Relaxed structures from a DFT study of a Si dangling bond (backed by two O and one Si) near the interface of SiO2 on Si(001) (model 2)

They can include metastable forms and reference structures, such as a clean host or a free molecule. Learned potentials proposed many of the starting structures, and made any amorphous part.

A reaction's end (ClH7O85Si167), relaxed in r2SCAN:
260
Lattice="12.1738 0 0 0 12.1738 0 0.0833 -0.0539 29.9199" pbc="T T T"
H 12.123 8.179 0.056
Si 9.073 6.949 0.211
Si 7.026 10.747 0.537
Si 4.101 5.247 0.663
O 7.856 7.94 0.652
Si 0.926 0.405 0.814
O 8.597 5.582 0.937
H 3.516 1.229 1.123
Si 10.057 3.011 1.091
O 3.852 6.797 1.054
Si 11.166 7.755 1.093
O 2.038 11.42 1.138
Si 4.901 1.758 1.221
Si 0.021 4.098 1.214
Si 10.904 11.641 1.259
Si 7.314 8.84 1.933
O 2.98 9.098 1.883
Si 6.142 0.052 2.209
Si 8.73 4.59 2.235
Si 1.129 2.334 2.292
Si 4.731 3.759 2.367
Si 3.535 7.648 2.411
Si 9.916 1.15 2.48
Si 12.053 6.065 2.463
Si 10.99 9.653 2.466
Si 2.508 10.563 2.451
Si 6.733 4.269 3.533
Si 5.584 7.996 3.5
Si 7.925 0.659 3.633
Si 9.027 9.184 3.618
Si 4.349 11.494 3.612
Si 2.952 3.003 3.678
Si 1.793 6.673 3.704
Si 10.272 5.455 3.821
Si 0.633 10.221 3.827
Si 11.644 1.81 3.872
Si 6.124 6.123 4.894
Si 3.674 1.161 4.973
Si 7.304 2.474 4.989
Si 9.634 7.346 5.043
Si 4.935 9.71 5.011
Si 8.487 10.99 5.014
Si 2.388 4.835 5.051
Si 0.045 12.105 5.128
Si 10.969 3.652 5.158
Si 1.218 8.428 5.167
Si 5.483 1.826 6.349
Si 4.287 5.476 6.308
Si 1.892 0.56 6.418
Si 9.108 3.029 6.425
Si 7.851 6.699 6.402
Si 11.497 7.883 6.432
Si 3.1 9.09 6.401
Si 6.7 10.356 6.401
Si 10.331 11.536 6.401
Si 0.614 4.266 6.487
Si 6.093 0.007 7.737
Si 4.879 3.655 7.716
Si 3.676 7.268 7.745
Si 9.735 1.188 7.761
Si 1.248 2.394 7.773
Si 8.495 4.869 7.762
Si 12.137 6.085 7.818
Si 7.275 8.527 7.765
Si 10.934 9.725 7.779
Si 2.481 10.916 7.774
Si 7.917 0.579 9.111
Si 11.582 1.771 9.118
Si 3.066 3.034 9.117
Si 6.685 4.244 9.125
Si 1.829 6.711 9.121
Si 5.461 7.914 9.131
Si 9.104 9.116 9.123
Si 0.618 10.328 9.113
Si 4.291 11.567 9.121
Si 10.312 5.456 9.153
Si 3.667 1.198 10.494
Si 7.285 2.384 10.467
Si 10.936 3.592 10.461
Si 2.439 4.871 10.457
Si 6.097 6.097 10.473
Si 9.722 7.314 10.488
Si 1.222 8.531 10.507
Si 4.869 9.754 10.492
Si 8.523 10.94 10.491
Si 12.194 12.126 10.513
Si 9.112 2.951 11.817
Si 0.593 4.245 11.782
Si 4.273 5.481 11.815
Si 6.695 10.363 11.847
Si 1.861 0.557 11.876
Si 5.483 1.785 11.871
Si 7.907 6.729 11.851
Si 11.539 7.935 11.852
Si 3.042 9.181 11.866
Si 10.359 11.497 11.873
Si 1.239 2.435 13.128
Si 8.498 4.822 13.086
Si 12.118 6.065 13.125
Si 3.69 7.333 13.141
Si 9.705 1.124 13.218
Si 4.9 3.655 13.173
Si 7.349 8.596 13.226
Si 10.974 9.715 13.325
Si 6.035 12.12 13.271
Si 2.434 10.935 13.355
Si 11.596 1.786 14.447
Si 1.8 6.731 14.369
Si 3.067 3.039 14.483
Si 6.741 4.264 14.523
Si 10.265 5.424 14.461
Si 5.517 7.954 14.52
Si 7.866 0.505 14.618
Si 9.132 9.159 14.714
Si 0.596 10.34 14.764
Si 4.274 11.489 14.761
Si 2.534 4.976 15.686
Si 10.97 3.596 15.766
Si 6.35 6.192 15.818
Si 3.65 1.285 15.936
Si 7.401 2.448 15.852
Si 9.4 7.104 15.875
Si 12.142 0.135 16.015
Si 1.16 8.339 15.96
Si 4.869 9.551 16.145
Si 8.485 10.967 16.188
O 7.863 6.65 16.443
Si 0.6 4.484 16.947
Si 4.216 6.015 17.03
Si 11.491 7.289 17.122
Si 5.543 1.992 17.161
Si 9.357 2.613 17.186
Si 10.099 0.273 17.26
Si 1.79 0.899 17.329
Si 3.202 8.207 17.29
O 12.118 5.854 17.608
Si 6.749 9.935 17.615
O 5.3 3.309 18.086
O 5.984 0.802 18.161
H 2.163 11.947 18.222
Si 1.443 2.981 18.49
O 11.356 8.129 18.502
O 9.178 3.42 18.631
Si 4.249 4.379 18.698
O 2.977 8.518 18.891
O 2.869 3.585 19.026
Si 5.992 11.62 19.02
O 9.862 10.16 19.209
O 8.871 7.795 19.365
Si 7.309 8.288 19.369
Si 10.465 11.651 19.421
O 6.278 7.028 19.465
Si 10.255 8.642 19.545
O 4.501 11.383 19.612
O 0.449 2.878 19.765
O 12.034 11.656 19.878
O 4.844 4.905 20.105
Si 8.925 3.264 20.229
O 7.021 11.818 20.245
O 7.902 2.043 20.459
Si 2.929 8.318 20.5
O 9.624 0.1 20.66
Si 5.371 6.328 20.653
O 2.308 0.032 20.789
Si 8.102 0.542 21.015
O 10.316 2.932 20.977
O 8.247 4.545 20.959
O 4.079 7.261 20.967
O 1.44 7.884 20.954
O 10.98 8.649 20.974
Si 3.631 11.27 20.966
Si 11.9 2.749 21.195
O 3.224 9.733 21.206
Si 0.737 12.097 21.181
Cl 7.075 9.117 21.269
Si 12.191 7.892 21.738
O 0.141 1.3 21.776
O 11.704 6.358 21.813
O 6.278 5.954 21.949
O 4.529 11.726 22.221
O 0.194 3.85 22.261
Si 7.343 4.771 22.302
O 0.673 10.975 22.314
H 7.912 0.44 22.464
O 6.611 3.377 22.729
Si 12.031 5.266 22.944
O 0.136 8.627 23.186
O 8.245 5.193 23.578
Si 12.23 10.199 23.57
O 1.171 5.791 23.708
Si 4.584 0.009 23.762
O 4.962 1.571 23.753
H 8.562 8.144 23.807
O 10.73 10.776 23.796
O 10.853 5.212 24.021
Si 6.124 2.627 24.083
O 9.393 7.795 24.147
O 3.132 11.92 24.427
Si 9.432 4.795 24.609
O 5.695 11.379 24.605
O 9.527 3.172 24.737
O 7.323 1.822 24.835
O 8.206 10.666 24.753
O 0.964 10.478 24.891
O 3.265 5.239 25.003
O 5.647 6.355 24.96
H 9.537 8.28 24.965
O 6.375 8.872 24.954
Si 9.732 11.11 25.022
O 5.509 3.746 25.064
Si 1.677 5.408 25.176
O 9.674 0.542 25.266
Si 6.729 10.404 25.34
Si 8.824 1.916 25.453
Si 4.77 5.101 25.489
Si 2.389 10.971 25.496
O 1.017 3.975 25.595
Si 6.078 7.6 25.892
O 3.329 9.708 25.872
O 9.217 5.434 26.087
O 1.294 6.62 26.189
O 10.278 10.134 26.204
O 2.936 2.443 26.58
O 7.401 7.246 26.75
O 0.472 1.557 26.798
Si 1.401 2.911 26.761
O 4.875 7.915 26.924
O 2.155 11.737 26.899
O 8.741 2.233 27.034
O 6.674 10.551 26.97
O 4.749 5.157 27.107
H 3.65 2.672 27.185
Si 8.298 6.011 27.282
Si 3.741 8.998 27.278
O 12.024 8.505 27.483
Si 1.1 7.431 27.578
Si 11.123 9.871 27.555
Si 0.9 0.231 27.658
O 7.318 4.81 27.778
O 11.98 11.223 27.805
O 2.435 8.297 27.92
O 5.439 2.918 28.083
O 1.137 3.695 28.135
Si 5.78 4.511 28.155
O 5.505 0.297 28.263
O 4.423 10.055 28.313
Si 5.836 10.871 28.352
O 9.277 0.151 28.495
Si 8.866 1.719 28.543
O 9.177 6.579 28.526
O 0.923 6.283 28.726
O 10.006 9.786 28.751
Si 5.86 1.674 29.047
O 1.252 0.734 29.161
O 7.453 1.813 29.319
Si 1.308 4.788 29.29
O 9.873 2.647 29.401
O 5.488 5.13 29.61
Si 9.391 11.09 29.58
O 2.88 4.716 29.743

A reaction's end (ClH7O85Si167), relaxed in r2SCAN:
260
Lattice="12.1738 0 0 0 12.1738 0 0.0833 -0.0539 29.9199" pbc="T T T"
H 12.133 8.177 0.057
Si 9.082 6.954 0.233
O 7.881 7.992 0.608
Si 7.014 10.774 0.556
Si 4.102 5.265 0.671
Si 0.933 0.411 0.81
O 8.553 5.643 1.021
O 3.871 6.821 1.047
Si 10.039 3.027 1.088
Si 11.178 7.759 1.1
O 2.047 11.43 1.14
H 3.528 1.249 1.165
Si 0.013 4.099 1.21
Si 4.911 1.785 1.267
Si 10.905 11.649 1.254
Si 7.326 8.85 1.918
O 2.992 9.11 1.885
Si 6.149 0.069 2.235
Si 1.132 2.341 2.288
Si 8.727 4.598 2.265
Si 4.731 3.79 2.39
Si 3.547 7.66 2.411
Si 9.919 1.161 2.476
Si 12.061 6.065 2.465
Si 11.001 9.663 2.464
Si 2.517 10.574 2.453
Si 5.601 8 3.494
Si 7.938 0.666 3.644
Si 6.737 4.273 3.557
Si 9.037 9.186 3.609
Si 4.354 11.502 3.619
Si 2.95 3.013 3.682
Si 1.804 6.676 3.699
Si 10.287 5.454 3.833
Si 0.642 10.227 3.826
Si 11.65 1.815 3.868
Si 6.135 6.134 4.9
Si 3.678 1.17 4.974
Si 7.312 2.476 5
Si 9.645 7.352 5.04
Si 4.948 9.712 5.007
Si 8.499 10.989 5.011
Si 2.393 4.843 5.054
Si 0.053 12.11 5.123
Si 10.983 3.651 5.162
Si 1.228 8.431 5.161
Si 4.297 5.481 6.306
Si 1.898 0.565 6.413
Si 5.489 1.828 6.351
Si 9.12 3.034 6.425
Si 7.864 6.707 6.402
Si 11.508 7.888 6.426
Si 3.112 9.091 6.394
Si 6.711 10.359 6.397
Si 10.342 11.537 6.396
Si 0.624 4.271 6.489
Si 6.102 0.009 7.732
Si 4.89 3.661 7.711
Si 3.686 7.271 7.741
Si 9.746 1.189 7.754
Si 1.259 2.398 7.768
Si 8.51 4.875 7.758
Si 12.147 6.09 7.813
Si 7.287 8.532 7.763
Si 10.946 9.727 7.774
Si 2.492 10.918 7.763
Si 7.929 0.582 9.101
Si 11.592 1.772 9.108
Si 3.077 3.037 9.108
Si 6.7 4.247 9.116
Si 10.326 5.461 9.149
Si 1.839 6.713 9.114
Si 5.474 7.914 9.124
Si 9.117 9.119 9.117
Si 0.632 10.329 9.103
Si 4.3 11.567 9.112
Si 10.951 3.594 10.45
Si 2.451 4.872 10.447
Si 3.679 1.201 10.48
Si 7.301 2.388 10.455
Si 6.114 6.096 10.465
Si 9.734 7.317 10.482
Si 1.233 8.533 10.497
Si 4.88 9.753 10.482
Si 8.535 10.945 10.479
Si 0.033 12.129 10.498
Si 9.128 2.957 11.804
Si 0.608 4.242 11.77
Si 4.289 5.477 11.799
Si 7.922 6.727 11.845
Si 11.552 7.939 11.844
Si 6.707 10.363 11.831
Si 1.872 0.562 11.86
Si 5.496 1.787 11.852
Si 3.053 9.18 11.853
Si 10.373 11.499 11.854
Si 1.258 2.436 13.123
Si 8.514 4.821 13.085
Si 12.129 6.061 13.105
Si 3.709 7.329 13.12
Si 9.725 1.128 13.193
Si 4.915 3.652 13.157
Si 7.367 8.6 13.21
Si 6.042 12.123 13.246
Si 10.983 9.722 13.312
Si 2.442 10.94 13.332
Si 1.819 6.715 14.335
Si 11.611 1.786 14.435
Si 3.094 3.029 14.479
Si 6.748 4.261 14.512
Si 10.286 5.428 14.455
Si 5.534 7.959 14.496
Si 7.883 0.506 14.573
Si 9.145 9.163 14.704
Si 0.606 10.351 14.742
Si 4.279 11.49 14.733
Si 2.556 4.97 15.668
Si 7.409 2.428 15.821
Si 10.988 3.595 15.757
Si 6.368 6.199 15.794
Si 3.663 1.268 15.937
Si 9.425 7.111 15.872
Si 1.18 8.337 15.899
Si 12.158 0.143 16.011
Si 4.88 9.567 16.107
Si 8.49 10.989 16.15
O 7.882 6.646 16.414
Si 0.632 4.462 16.936
Si 4.228 6.044 16.998
Si 11.544 7.281 17.085
Si 10.099 0.288 17.227
Si 5.567 1.967 17.151
Si 9.355 2.614 17.153
Si 3.2 8.23 17.232
Si 1.802 0.907 17.344
O 12.152 5.839 17.571
Si 6.76 9.96 17.561
O 5.319 3.335 17.989
O 5.998 0.849 18.248
H 2.169 11.937 18.216
Si 1.485 3.002 18.522
O 11.486 8.11 18.475
O 9.127 3.409 18.598
Si 4.297 4.402 18.648
O 2.907 8.565 18.817
O 2.925 3.611 19.024
O 9.954 10.116 19.047
Si 5.972 11.614 19.017
O 8.96 7.706 19.08
Si 7.449 8.343 19.27
Si 10.289 8.592 19.428
Si 10.461 11.617 19.36
O 6.316 7.193 19.53
O 4.478 11.36 19.599
O 0.524 2.95 19.83
O 12.02 11.665 19.849
O 4.996 4.915 20.009
Si 8.899 3.217 20.193
O 6.946 11.729 20.33
O 7.892 1.975 20.417
Si 2.87 8.297 20.413
O 9.574 -0.02 20.612
Si 5.386 6.37 20.597
O 7.727 9.158 20.651
O 2.28 0.013 20.774
O 3.966 7.154 20.794
H 7.235 9.963 20.849
O 10.308 2.861 20.895
O 1.383 7.89 20.894
O 10.906 8.584 20.914
Si 3.597 11.249 20.949
Si 8.089 0.487 21.007
O 8.238 4.492 20.951
Si 11.884 2.742 21.201
O 3.19 9.7 21.153
Si 0.709 12.083 21.163
Si 12.141 7.872 21.679
O 0.124 1.287 21.766
O 11.694 6.326 21.795
O 6.27 5.964 21.917
O 4.475 11.719 22.217
O 0.062 3.814 22.341
Si 7.322 4.769 22.276
O 0.629 10.953 22.288
H 7.942 0.425 22.463
Cl 5.521 8.903 22.554
O 6.602 3.376 22.722
Si 11.988 5.271 22.969
H 6.588 8.326 22.962
O 12.226 8.603 23.135
O 8.229 5.229 23.549
Si 12.192 10.172 23.546
O 1.147 5.77 23.713
Si 4.567 -0.017 23.767
O 4.968 1.544 23.754
O 10.69 10.738 23.786
O 10.796 5.329 24.047
Si 6.111 2.624 24.077
O 3.109 11.897 24.422
Si 9.392 4.807 24.605
O 5.658 11.352 24.641
O 9.524 3.194 24.714
O 7.324 1.84 24.831
O 8.178 10.727 24.783
O 0.949 10.433 24.856
O 5.491 3.761 25.034
O 3.264 5.276 25.014
O 5.669 6.385 25.02
Si 9.719 11.122 25.021
O 9.696 0.567 25.217
Si 1.672 5.42 25.186
O 6.453 8.881 25.199
Si 8.833 1.925 25.433
Si 6.73 10.449 25.428
Si 4.772 5.117 25.495
Si 2.361 10.943 25.483
O 1.012 3.989 25.614
O 3.3 9.686 25.888
Si 6.056 7.584 26.041
O 9.134 5.468 26.065
O 1.282 6.642 26.185
O 10.274 10.192 26.22
O 2.938 2.451 26.541
O 0.464 1.56 26.807
Si 1.404 2.907 26.763
O 7.324 7.186 26.95
O 2.12 11.725 26.875
O 8.768 2.235 27.014
O 4.795 7.876 27
O 6.679 10.684 27.044
O 4.768 5.146 27.112
H 3.643 2.607 27.18
Si 3.691 8.999 27.312
Si 8.281 5.954 27.351
O 11.977 8.499 27.482
Si 1.06 7.438 27.582
Si 11.099 9.879 27.564
Si 0.888 0.227 27.662
O 7.333 4.716 27.822
O 11.978 11.216 27.843
O 2.371 8.327 27.955
O 5.383 2.907 28.105
O 1.171 3.677 28.15
Si 5.773 4.485 28.173
O 5.376 0.31 28.345
O 4.398 10.055 28.328
Si 5.787 10.905 28.407
O 9.29 0.165 28.497
Si 8.854 1.725 28.529
O 9.213 6.489 28.568
O 0.893 6.269 28.711
O 9.98 9.79 28.758
Si 5.821 1.68 29.082
O 1.267 0.735 29.156
O 7.425 1.787 29.273
Si 1.304 4.789 29.293
O 9.832 2.672 29.401
O 5.487 5.128 29.617
Si 9.38 11.103 29.583
O 2.871 4.745 29.762

A reaction's end (ClH7O85Si167), relaxed in r2SCAN:
260
Lattice="12.1738 0 0 0 12.1738 0 0.0833 -0.0539 29.9199" pbc="T T T"
H 12.128 8.185 0.059
Si 9.075 6.954 0.206
Si 7.023 10.749 0.54
Si 4.108 5.25 0.659
O 7.856 7.94 0.655
Si 0.931 0.408 0.816
O 8.604 5.584 0.931
H 3.523 1.233 1.117
Si 10.06 3.01 1.085
O 3.86 6.8 1.053
Si 11.168 7.759 1.092
O 2.041 11.423 1.142
Si 4.908 1.762 1.218
Si 0.025 4.1 1.216
Si 10.906 11.643 1.257
Si 7.316 8.842 1.935
O 2.984 9.1 1.885
Si 6.144 0.056 2.211
Si 8.734 4.592 2.229
Si 1.131 2.336 2.295
Si 4.734 3.762 2.366
Si 3.539 7.649 2.411
Si 9.919 1.152 2.478
Si 12.054 6.069 2.463
Si 10.993 9.656 2.466
Si 2.511 10.565 2.454
Si 6.737 4.273 3.531
Si 5.587 7.999 3.502
Si 7.928 0.662 3.633
Si 9.03 9.187 3.618
Si 4.351 11.497 3.613
Si 2.955 3.006 3.677
Si 1.795 6.675 3.703
Si 10.273 5.457 3.82
Si 0.635 10.223 3.828
Si 11.645 1.812 3.872
Si 6.127 6.125 4.894
Si 3.676 1.164 4.974
Si 7.306 2.478 4.988
Si 9.636 7.348 5.043
Si 4.937 9.713 5.013
Si 8.489 10.993 5.014
Si 2.39 4.837 5.051
Si 0.047 12.107 5.128
Si 10.971 3.654 5.157
Si 1.22 8.429 5.167
Si 5.486 1.829 6.349
Si 4.29 5.478 6.308
Si 1.893 0.562 6.418
Si 9.11 3.032 6.425
Si 7.853 6.702 6.402
Si 11.499 7.885 6.431
Si 3.102 9.092 6.402
Si 6.703 10.358 6.402
Si 10.333 11.538 6.401
Si 0.616 4.268 6.486
Si 6.095 0.01 7.737
Si 4.88 3.658 7.716
Si 3.678 7.27 7.745
Si 9.737 1.19 7.761
Si 1.25 2.397 7.772
Si 8.497 4.871 7.762
Si 12.14 6.086 7.817
Si 7.278 8.53 7.766
Si 10.936 9.726 7.779
Si 2.483 10.918 7.774
Si 7.919 0.581 9.112
Si 11.584 1.773 9.118
Si 3.067 3.035 9.117
Si 6.687 4.247 9.125
Si 1.831 6.712 9.121
Si 5.464 7.916 9.131
Si 9.107 9.118 9.123
Si 0.62 10.329 9.113
Si 4.292 11.569 9.121
Si 10.315 5.457 9.153
Si 3.669 1.2 10.494
Si 7.287 2.386 10.468
Si 10.938 3.594 10.462
Si 2.44 4.872 10.458
Si 6.099 6.098 10.474
Si 9.725 7.315 10.487
Si 1.223 8.532 10.507
Si 4.871 9.755 10.493
Si 8.525 10.942 10.491
Si 12.195 12.128 10.512
Si 9.115 2.953 11.818
Si 0.594 4.247 11.783
Si 4.274 5.481 11.815
Si 7.911 6.73 11.85
Si 6.697 10.365 11.846
Si 1.861 0.559 11.876
Si 5.484 1.788 11.871
Si 11.541 7.936 11.854
Si 3.043 9.182 11.866
Si 10.361 11.499 11.873
Si 1.24 2.437 13.13
Si 8.5 4.824 13.088
Si 12.119 6.066 13.128
Si 3.689 7.333 13.142
Si 9.707 1.126 13.218
Si 4.901 3.657 13.175
Si 7.352 8.596 13.224
Si 10.976 9.717 13.326
Si 6.037 12.122 13.27
Si 2.434 10.937 13.354
Si 11.597 1.788 14.45
Si 1.8 6.73 14.373
Si 3.068 3.04 14.485
Si 6.744 4.266 14.523
Si 10.267 5.424 14.466
Si 5.52 7.953 14.516
Si 7.868 0.507 14.617
Si 9.133 9.159 14.714
Si 0.597 10.341 14.764
Si 4.274 11.493 14.758
Si 2.532 4.975 15.691
Si 10.969 3.596 15.772
Si 6.351 6.194 15.818
Si 3.649 1.285 15.938
Si 7.403 2.449 15.852
Si 9.401 7.106 15.878
Si 12.142 0.135 16.017
Si 1.161 8.341 15.963
Si 4.868 9.553 16.134
Si 8.485 10.967 16.186
O 7.863 6.653 16.446
Si 0.6 4.481 16.954
Si 4.216 6.017 17.03
Si 11.493 7.29 17.127
Si 5.545 1.994 17.158
Si 9.356 2.61 17.191
Si 10.099 0.268 17.262
Si 1.79 0.899 17.333
Si 3.207 8.213 17.284
O 12.119 5.854 17.613
Si 6.742 9.94 17.606
O 5.303 3.312 18.082
O 5.99 0.808 18.16
H 2.164 11.946 18.225
Si 1.443 2.978 18.5
O 11.358 8.123 18.513
O 9.175 3.416 18.638
Si 4.25 4.379 18.696
O 2.998 8.54 18.884
O 2.872 3.582 19.026
Si 5.994 11.625 19.018
O 9.864 10.153 19.225
O 8.858 7.79 19.348
Si 7.296 8.287 19.349
Si 10.467 11.646 19.422
O 6.266 7.027 19.455
Si 10.243 8.629 19.542
O 4.505 11.399 19.618
O 0.463 2.875 19.785
O 12.037 11.646 19.876
O 4.844 4.902 20.105
Si 8.926 3.261 20.237
O 7.033 11.814 20.235
O 7.904 2.041 20.472
Si 2.942 8.333 20.491
Si 5.368 6.327 20.649
O 9.629 0.1 20.661
O 2.307 0.025 20.8
O 1.439 7.919 20.925
Si 8.106 0.536 21.018
O 10.32 2.929 20.978
O 8.251 4.543 20.969
O 4.073 7.258 20.962
O 10.937 8.6 20.993
Si 3.64 11.279 20.974
Si 11.901 2.735 21.209
O 3.249 9.736 21.212
Si 0.735 12.081 21.186
Cl 7.066 9.117 21.252
Si 12.204 7.879 21.719
O 0.133 1.281 21.783
O 11.75 6.335 21.785
O 6.279 5.959 21.942
O 4.536 11.742 22.227
O 0.186 3.825 22.29
Si 7.333 4.768 22.304
O 0.664 10.946 22.306
H 7.912 0.422 22.465
O 6.588 3.377 22.718
Si 12.036 5.257 22.944
H 9.494 8.248 22.972
O 0.109 8.605 23.173
O 8.221 5.177 23.594
Si 12.216 10.18 23.569
O 1.167 5.782 23.72
Si 4.575 0.012 23.775
O 4.959 1.573 23.78
O 10.714 10.752 23.781
O 9.227 8.002 23.864
H 8.283 8.193 23.876
O 10.825 5.256 23.987
Si 6.126 2.632 24.086
O 3.112 11.918 24.416
Si 9.43 4.793 24.606
O 5.667 11.369 24.627
O 9.558 3.176 24.737
O 7.343 1.837 24.818
O 8.185 10.714 24.765
O 0.956 10.46 24.883
O 3.255 5.212 25.019
O 5.617 6.372 24.951
O 6.389 8.872 24.952
Si 9.727 11.099 25.017
O 5.523 3.758 25.067
O 9.695 0.544 25.229
Si 1.669 5.399 25.191
Si 8.847 1.911 25.437
Si 6.724 10.408 25.352
Si 4.767 5.104 25.492
Si 2.374 10.969 25.49
O 0.993 3.971 25.605
Si 6.065 7.605 25.894
O 3.319 9.711 25.874
O 9.218 5.454 26.072
O 1.295 6.616 26.197
O 10.292 10.188 26.224
O 2.921 2.441 26.578
O 7.383 7.235 26.746
O 0.455 1.554 26.814
Si 1.385 2.906 26.769
O 4.869 7.931 26.927
O 2.141 11.741 26.888
O 8.759 2.222 27.02
O 6.66 10.539 26.982
O 4.764 5.169 27.109
H 3.634 2.667 27.185
Si 8.301 6.018 27.276
Si 3.73 9.007 27.283
O 12.019 8.504 27.488
Si 1.093 7.433 27.582
Si 11.119 9.872 27.562
Si 0.895 0.227 27.671
O 7.332 4.806 27.777
O 2.428 8.299 27.924
O 11.995 11.209 27.852
O 5.442 2.924 28.079
O 1.137 3.695 28.143
Si 5.793 4.514 28.153
O 5.503 0.3 28.265
O 4.406 10.065 28.321
Si 5.824 10.873 28.361
O 9.279 0.147 28.496
Si 8.874 1.717 28.533
O 9.176 6.588 28.522
O 0.92 6.284 28.731
O 10 9.779 28.759
Si 5.865 1.679 29.042
O 1.267 0.741 29.166
O 7.459 1.818 29.305
Si 1.311 4.791 29.294
O 9.88 2.644 29.395
O 5.498 5.131 29.61
Si 9.39 11.087 29.58
O 2.885 4.722 29.741
